Calculated properties

Compound  Space group  System  Method  Remark  Result
CaAgTeF  P4/nmm  +1% strain along the [001] axis, no transverse cell relaxation  DFT-PBEsol  -  strain energy per atom 0.346 meV/atom; stress along the uniaxial loading direction (positive for tension) 0.752 GPa
CHN₅O₃  Cc  -2.4% strain along the [001] axis, no transverse cell relaxation  PET-MAD-S 1.6+D3(BJ) (machine-learned potential)  -  strain energy per atom 0.589 meV/atom; stress along the uniaxial loading direction (positive for tension) -0.727 GPa
ordered In₀.₈Ga₀.₂N  I4/m  uniaxial strain ε = -1.6% along [100]  GFN1-xTB (tight binding)  -  strain energy per atom 2.526 meV/atom; stress along the uniaxial loading direction (positive for tension) -3.500 GPa
LaRu₂GeSi  I4mm  +2.25% (001) biaxial strain  PET-MAD-S 1.6 (machine-learned potential)  -  strain energy per atom 10.37 meV/atom; average in-plane normal stress (+ tensile, − compressive) 4.310 GPa
S  Pnnm  +2.4% biaxial strain in the (010) plane, other dimensions held  rev-vdW-DF2  -  strain energy per atom 1.561 meV/atom; average in-plane normal stress (+ tensile, − compressive) 0.477 GPa
ordered Hg₀.₅Zn₀.₅Se  Cm  uniaxial strain ε = -0.75% along [112̄0]  DFT-PBEsol  doubtful: it relaxed to a cell whose proportions differ from the given one's by over 8%  strain energy per atom 0.228 meV/atom; stress along the uniaxial loading direction (positive for tension) -0.367 GPa
CeSi (cerium monosilicide)  Pnma  +1.6% strain along the [010] axis, no transverse cell relaxation  SevenNet-l3i5 (machine-learned potential)  -  strain energy per atom 1.697 meV/atom; stress along the uniaxial loading direction (positive for tension) 1.443 GPa
ordered Si₀.₅Sn₀.₅  P3m1  -1.5% (0001) biaxial strain  PET-MAD-S 1.6 (machine-learned potential)  -  strain energy per atom 4.805 meV/atom; average in-plane normal stress (+ tensile, − compressive) -1.924 GPa
Pb₂CdSSe₂  I4mm  -0.8% (001) biaxial strain  DFT-r2SCAN  -  strain energy per atom 1.517 meV/atom; average in-plane normal stress (+ tensile, − compressive) -1.030 GPa
BaAg₂SiSe₂Te₂  Fmm2  uniaxial strain ε = +3% along [001]  SOGGA  -  strain energy per atom 1.661 meV/atom; stress along the uniaxial loading direction (positive for tension) 0.655 GPa
HfZrTiSe6  P312  +1.5% biaxial strain in the (0001) plane, other dimensions held  r2SCAN+D3(BJ)  -  strain energy per atom 4.646 meV/atom; average in-plane normal stress (+ tensile, − compressive) 2.122 GPa
BaCuZn₂  Cmcm  +2% (100) biaxial strain  PET-OMat-S (machine-learned potential)  -  strain energy per atom 3.246 meV/atom; average in-plane normal stress (+ tensile, − compressive) 1.157 GPa
Hf₄MnRh₃  P4/mmm  uniaxial strain ε = +0.8% along [110]  PET-OMAD-S (machine-learned potential)  -  strain energy per atom 0.501 meV/atom; stress along the uniaxial loading direction (positive for tension) 1.254 GPa
YCu₂Sn₂  P4/nmm  -2% (001) biaxial strain  r2SCAN+D3(BJ)-ATM  doubtful  strain energy per atom 6.617 meV/atom
AlGaP₂Te₄Se₄  P1  uniaxial strain ε = +1% along [100]  MACE-MPA-0 (machine-learned potential)  -  strain energy per atom 0.284 meV/atom; stress along the uniaxial loading direction (positive for tension) 0.289 GPa
KYbBr₃  Pm3̄m  +1.5% equibiaxial strain in (111), other strain components zero  GAM  4f levels left out  strain energy per atom 1.712 meV/atom; average in-plane normal stress (+ tensile, − compressive) 0.677 GPa
Ni9BiSb2O3  P-3m1  +2.4% shear strain between [0001] and [1-100]  PET-MAD-S 1.6 (machine-learned potential)  -  strain energy per atom 0.685 meV/atom; shear stress component 0.679 GPa
β-quartz silica  -  uniaxial strain ε = +1.2% along [0001]  non-SCC DFTB (tight binding)  -  strain energy per atom 0.577 meV/atom; stress along the uniaxial loading direction (positive for tension) 1.200 GPa
In₃PAsSb  Pm  -2% (001) biaxial strain  DFT (LDA)  -  strain energy per atom 8.721 meV/atom; average in-plane normal stress (+ tensile, − compressive) -2.501 GPa
Pt8SeS7  P1  +1.6% uniaxial strain along [010], other dimensions held  CHGNet 0.3.0 (machine-learned potential)  -  strain energy per atom 1.643 meV/atom; stress along the uniaxial loading direction (positive for tension) 1.859 GPa
PbBi₂S₄  R3̄m  -3% (0001) biaxial strain  vdW-DF-C09  -  strain energy per atom 13.96 meV/atom; average in-plane normal stress (+ tensile, − compressive) -3.002 GPa
B7As3Sb4  R3  -3.6% biaxial strain in the (0001) plane  PET-OMat-S (machine-learned potential)  -  strain energy per atom 39.90 meV/atom; average in-plane normal stress (+ tensile, − compressive) -11.61 GPa
MgRuCo₂C  P4/mmm  -3% (001) biaxial strain  SevenNet-0 (machine-learned potential)  -  strain energy per atom 23.76 meV/atom; average in-plane normal stress (+ tensile, − compressive) -11.74 GPa
In  I4/mmm  +2% uniaxial strain along [001]  DFT-PBEsol  doubtful: the k-mesh, or the interpolation on it, may be too coarse  strain energy per atom 1.327 meV/atom; stress along the uniaxial loading direction (positive for tension) 0.731 GPa